DFT results

fluorinated wurtzite ZnO(10-10) with 11.9 F per nm², surface Zn atom (bonded to 3 O, and to Cl of the adsorbate; 2.6 Å below the adsorbate-free surface's top heavy atom) beside reacted TiCl4 (split into Cl3Ti (on F, O and Zn) and Cl (on Zn)), 0.75 nm⁻² coverage; HSE06 ΔSCF on r2SCAN+rVV10 geometries (remark: its lab check passed, but had no case like this; the surface is metastable, as it has a lower form; other products may be lower); core-level Zn 2p3/2 binding-energy shift (relative to the substrate's own line) 0.23 eV